| compound | case | theory | remark | solute-to-nearest-Cu distance for the Si solute [Å] | solute-to-nearest-Al distance for the Si solute [Å] | Bader charge of the silicon solute [e] | local magnetic moment of the Si solute from Hirshfeld analysis [μB] | volume of the Voronoi polyhedron around the Si solute [Å3] |
|---|---|---|---|---|---|---|---|---|
| Si segregated to the coincidence interface between Cu(111) and Al-terminated wurtzite AlN(0001) | site of lowest segregation energy, one solute atom per 0.72 nm², near-coincidence match of 13:9 surface cells, in-plane rotation 13.9°, misfit accommodated by straining AlN -2.2% and -2.2% | r2SCAN | an idealized interface, with no sites tried inside the AlN | 2.44 | 2.58 | -0.39 | 0.00 | 12.3 |